r²SCAN+rVV10 run on LiIn2PS2 (I-4m2, no. 119) finished: formation enthalpy = -0.9 eV atom⁻¹
r2SCAN run on lead(II) metavanadate (P-31m, no. 162) finished: average volume per atom = 13 Å3/atom
r2SCAN run on RbTeO3 (Fm-3m, no. 225) finished: energy separation between the highest and second-highest valence bands at the VBM k-point = 1.51 eV, minimum energy separation to the next conduction band for states near the CBM = 4.82 eV, minimum energy spacing between the highest and second-highest valence bands near the band edge = 0.97 eV, abs(E_c↑ − E_c↓) = 0.00 eV, magnitude of the exchange splitting of the valence band edge = 0.00 eV
PBEsol run on Mg2PtCu (Fm-3m, no. 225), wavelength: 532, thickness: 10 finished: chroma = 4, flat-surface solar absorptance = 22 %, light transmittance τ_v of a layer of thickness 10 nm under daylight illumination = 29 %, spectral width of the hyperbolic region = 0.00 eV, absolute reflectance anisotropy between polarizations at 532 nm = 0 points
r2SCAN run on Fe5Co4Si3 (P3m1, no. 156) finished: density = 7.67 g/cc, energy above the convex hull of competing phases = 2 meV/atom, cohesive energy = 5.05 eV atom⁻¹, total density of states (TDOS) at E_F = 0.24 per eV per atom
r2SCAN run on sodium lanthanum oxide (P4/nmm, no. 129) (remark: without LO-TO splitting) finished: highest Γ-point phonon frequency = 576 cm-1
HSE06 run on orthorhombic distrontium silicide (Pnma, no. 62) finished: calculated direct gap E_g^dir = 0.79 eV
r2SCAN run on rubidium calcium trichloride (R-3c, no. 167) finished: net spin moment = 0.0 Bohr magnetons per atom